First-principles data

* monoclinic FeAuSb<sub>4</sub> (iron gold antimonide) (P2/m), +3% biaxial strain in (001), no Poisson relaxation: WC density of states N(E) averaged over approximately E<sub>F</sub> ± 0.2 eV 0.691 states/eV per atom, E<sub>strain</sub> 26.05 meV per atom, half-trace of the in-plane stress tensor (compression negative) 5.555 GPa
* hexagonal GdF<sub>3</sub> (gadolinium fluoride) (P6<sub>3</sub>/m): DFT (PBEsol) crystal density 6.388 g cm⁻³, ⟨d<sub>NN</sub>⟩ 2.305 Å, cell parameter a 5.951 Å, lattice parameter c 3.632 Å, mean Gd-site bond distance (CN = 9) 2.344 Å; vs experiment: GdF3 (Pnma): density 7.05 g/cm³
* trigonal Cd<sub>5</sub>ZnSSe<sub>5</sub> (P3m1), -2% isotropic strain within the (0001) plane: evGW@r2SCAN theoretical VBM–CBM gap 1.69 eV
* hexagonal Fe<sub>3</sub>GaGe<sub>2</sub> (iron gallium germanide) (P6/mmm): r2SCAN meta-GGA density of states N(E) averaged over approximately E<sub>F</sub> ± 0.2 eV 0.408 states/eV per atom, spin polarisation near the Fermi level -12.01 %, max. atomic spin moment m<sub>s</sub> 2.215 μB
* tetragonal PdCuAsO (P4/nmm): PBEsol+DMFT theoretical VBM–CBM gap 0.00 eV
* tetragonal Au<sub>2</sub>NiSn intermetallic (P4/mmm): HSE12s theoretical VBM–CBM gap 0.00 eV
* trigonal VMo<sub>2</sub>TaO<sub>8</sub> (vanadium molybdenum tantalum oxide) (P3m1): r2SCAN+rVV10 formation enthalpy -2.24 eV atom⁻¹
* TlSbF6 (R-3): SevenNet-l3i5 (machine-learned potential) elastic constant C<sub>44</sub> 4.36 GPa, VRH Poisson's ratio 0.300, polycrystalline P-wave velocity 1.981 km/s, aggregate shear-wave velocity V<sub>S</sub> 1.059 km/s, Debye characteristic temperature from elastic data 134.2 K
* LaNiGeN (P4/nmm): optB88-vdW density of states N(E) averaged over approximately E<sub>F</sub> ± 0.2 eV 0.505 states/eV per atom
* trigonal BaFeTeO<sub>6</sub> (P312): HSE06 hybrid DFT volume per atom 14.4 Å3/atom
* tetragonal PbSn<sub>2</sub>ZnTe<sub>4</sub> (lead tin zinc telluride) (P4mm), pressure: 2 GPa: DFT (PBEsol) density of states N(E) averaged over approximately E<sub>F</sub> ± 0.2 eV 0.239 states/eV per atom
* monoclinic Mg<sub>4</sub>La<sub>4</sub>N<sub>4</sub>SO<sub>3</sub> (Cm): PET-OMAD-S+D3(BJ) (machine-learned potential) (remark: doubtful: it relaxed to a cell whose proportions differ from the given one's by over 8%) volume per atom 17.0 Å3/atom
* trigonal Na<sub>2</sub>PbMnP<sub>2</sub>O<sub>8</sub> (P-3m1): revTPSS magnetic moment 0.36 μ_B/atom
* monoclinic Co<sub>2</sub>Se<sub>3</sub> (cobalt selenide) (P2<sub>1</sub>/m), uniaxial [001] strain of +1%, laterally clamped: vdW-DF2 density of states N(E) averaged over approximately E<sub>F</sub> ± 0.2 eV 0.526 states/eV per atom
* cubic ScHfIrCo intermetallic (F-43m): DFT (PBEsol) (remark: without LO-TO splitting) maximum zone-center phonon frequency (no LO-TO splitting) 257 cm-1
* hexagonal Mn<sub>5</sub>Au intermetallic (P-62m): vdW-DF-cx density of states N(E) averaged over approximately E<sub>F</sub> ± 0.2 eV 1.288 states/eV per atom, spin polarisation near the Fermi level -65.86 %, max. atomic spin moment m<sub>s</sub> 3.623 μB
* tetragonal BiPb<sub>2</sub>TaO<sub>6</sub> (bismuth lead tantalum oxide) (I4/m): mTASK hole effective mass (harmonic mean over directions) 0.423 m_0
* AgAl4 (R-3m), -3.6% uniaxial strain along [1-100]: HISS density of states N(E) averaged over approximately E<sub>F</sub> ± 0.2 eV 0.246 states/eV per atom, E<sub>strain</sub> 10.23 meV per atom, uniaxial normal stress (compression negative) -5.818 GPa
* monoclinic FeAuAs<sub>4</sub> (iron gold arsenide) (P2/m): DFT (PBEsol) average distance from the As site to its first coordination shell 2.407 Å
* orthorhombic CoGaAl<sub>2</sub> intermetallic (Cmcm): DFT-LDA (remark: doubtful: it includes the strain energy of another functional's geometry) formation enthalpy -0.34 eV atom⁻¹
* HfGa2-type TiAl<sub>2</sub>, -1.5% isotropic strain within the (001) plane: DFT (PBEsol) density of states N(E) averaged over approximately E<sub>F</sub> ± 0.4 eV 0.457 states/eV per atom, E<sub>strain</sub> 5.843 meV per atom, half-trace of the in-plane stress tensor (compression negative) -3.931 GPa
* α-As<sub>2</sub>Te<sub>3</sub>, +1.5% [001]/[010] shear strain: SCAN+rVV10 theoretical VBM–CBM gap 0.46 eV; vs experiment: unstrained As2Te3 (monoclinic, C2/m): band gap 1.0 eV (0 K)
* HfMn2Zn3 (P4/mmm): DFT-LDA (remark: not the ground state) density of states N(E) averaged over approximately E<sub>F</sub> ± 0.2 eV 0.625 states/eV per atom, spin polarisation near the Fermi level -9.12 %, max. atomic spin moment m<sub>s</sub> 2.708 μB
* orthorhombic Hf<sub>2</sub>Ti<sub>2</sub>Mn<sub>3</sub>Ir intermetallic (Pmmm), -0.8% isotropic strain within the (100) plane: PBEsol+DMFT largest long-lived d-shell local moment in the paramagnetic state 0.464 μB, max. instantaneous d moment 1.935 μB, quasiparticle mass renormalisation 1.409